Calculated properties

tetragonal TiCo8 (I4/mmm, tetragonal) / PET-OMat-S (machine-learned potential) / C44: 116.1 GPa / polycrystalline Poisson's ratio ν (Hill average): 0.306 / polycrystalline P-wave velocity: 5.800 km s⁻¹ / speed of sound (shear waves, polycrystal): 3.066 km s⁻¹ / Debye temperature from elastic constants: 454.9 K